## bare Cu(111), surface Cu atom (bonded to 9 Cu, and to Ti of the adsorbate; level with the adsorbate-free surface's top heavy atom; one of 3 alike) beside the adsorbed product of the step Ti(NMe2)4 → Ti(NMe2)3* + NMe2*, coverage 1.14 per nm²
PBEsol ΔSCF on r²SCAN+rVV10 geometries results
remark: its lab check passed, but had no case like this; the product may have lower forms
BE(Cu 2p3/2) relative to the Fermi edge with single-line experimental calibration: 932.64 eV
binding energy offset of the copper 2p3/2 photoemission peak from the substrate's own peak: -0.17 eV